Calculations on Pd2In (space group Pnma, No. 62) with DFT-PBE yield an atomic volume of 17 Å³/atom. Calculations on Cs2NaInH6 (space group Fm-3m) with G0W0 from r²SCAN, before the exciton yield a theoretical QP gap E_g (G₀W₀, no e–h interaction) of 3.27 eV. Calculations on ErMoO4 (space group P4/nmm, No. 129) with DFT-HSE06 (remark: 4f levels left out) yield a theoretical smallest direct gap of 3.06 eV. Calculations on KBaSb (space group P63/mmc, No. 194) with an optimally tuned hybrid (PBE-based, with a spin-orbit correction) yield a theoretical lowest direct band gap minus fundamental band gap from the optimally tuned hybrid of 0.22 eV. With DFT-r2SCAN, we obtain for Ba2Gd5H12 (space group I4/mmm) a total magnetic moment per atom of 1.2 Bohr magnetons per atom. With DFT-PBE, we obtain for LiSc2Al (space group Fm-3m, No. 225) a total magnetic moment per atom of 0.0 Bohr magnetons per atom. Calculations on CsPtO2 (space group C2/m) with DFT-r2SCAN yield a total magnetic moment per atom of 0.0 Bohr magnetons per atom. Calculations on Mn2OICl (space group I4mm, No. 107) with DFT-r2SCAN yield a total magnetic moment per atom of 0.0 Bohr magnetons per atom.